First-principles data

DFT-r2SCAN run on Rh4In3Al (space group P4/mmm) finished: total magnetic moment per atom = 0.00 μB per atom
DFT-r2SCAN run on Mn2V3O8 (space group P63mc, #186) finished: total magnetic moment per atom = 0.00 μB per atom
DFT-r2SCAN run on K2NiF4-type potassium tetrafluorocobaltate(II) finished: total magnetic moment per atom = 0.00 μB per atom
r2SCAN+rVV10 run on Tl8S3I2 (space group C2/m) finished: total magnetic moment per atom = 0.00 μB per atom